{"formula": "SiSe (silicon monoselenide)", "sg": "No. 14", "xc": "r2SCAN", "modulus of elasticity in shear [GPa]": 15, "Young's modulus [GPa]": 35}
{"formula": "Ga₂Te₃ (gallium(III) telluride)", "sg": "No. 9", "case": "element: Te", "xc": "r²SCAN, initial state alone", "average tellurium 3d5/2 XPS binding energy (initial-state estimate) [eV]": 571.85, "largest initial-state Te 3d5/2 core-level shift between any two sites [eV]": 0.72}
{"formula": "BiNbO₄ (bismuth niobate)", "sg": "No. 52", "xc": "an optimally tuned hybrid (PBE-based, with a spin-orbit correction)", "offset of the lowest direct gap above the band gap, calculated with the optimally tuned hybrid [eV]": 0.11}
{"formula": "TiNb₂C₂(101̄) surface", "sg": "No. 15", "xc": "the study of adsorption in HSE06 (starting from r²SCAN's structures)", "oxygen adsorption energy calculated with the HSE06 hybrid functional [eV]": -2.711}
{"formula": "ZnTi₁₅N₁₆", "sg": "No. 229", "xc": "r2SCAN", "V/N [Å³/atom]": 9.5}
{"formula": "Ca₃Ni₂In₃(101̄0) surface", "sg": "No. 189", "case": "NSP calculation", "xc": "r2SCAN", "surface energy per unit area [J/m^2]": 0.78}
{"formula": "Hf₅ZrN₆", "sg": "No. 193", "xc": "r2SCAN", "net magnetization [μ_B/atom]": 0.00}
{"formula": "Ag₃GeO₄", "sg": "No. 218", "xc": "r2SCAN", "modulus of elasticity in shear [GPa]": 22, "Young's modulus [GPa]": 61}
{"formula": "Ti6GaC", "sg": "R-3", "case": "dilute Pd solute", "xc": "r2SCAN", "solution energy of Pd relative to its pure element [eV]": -0.98, "palladium solution energy E_sol at saturation [eV]": 0.39, "misfit volume of Pd [Å3]": 0.3}
{"formula": "La₅Zr₃N₈", "sg": "No. 166", "xc": "r2SCAN", "modulus of elasticity in shear [GPa]": 100, "Young's modulus [GPa]": 252}
{"formula": "LuBi₈In₇O₂₄", "sg": "No. 1", "xc": "r²SCANh", "heat of formation [eV atom⁻¹]": -1.64}
{"formula": "ScGaO₃(112̄0) surface", "sg": "No. 185", "xc": "r2SCAN", "ionization energy [eV]": 6.68}
{"formula": "Ca₇Ag₁₆InTe₁₆", "sg": "No. 164", "xc": "HSEsol", "V/N [Å³/atom]": 26.6}
{"formula": "YSc₃O₆", "sg": "No. 11", "xc": "G0W0 from r²SCAN", "calculated Eg,dir − Eg (G0W0, no excitonic effects) [eV]": 0.00}
{"formula": "TiTaTe₄", "sg": "No. 164", "xc": "r²SCAN+rVV10", "ρ [g/cm3]": 7.49, "energy relative to competing phases [meV/atom]": 19, "cohesion energy [eV atom⁻¹]": 4.49, "density of states at the Fermi level [per eV per atom]": 0.60}
{"formula": "cubic perovskite strontium zirconate", "xc": "r2SCAN", "net magnetization [μ_B/atom]": 0.00}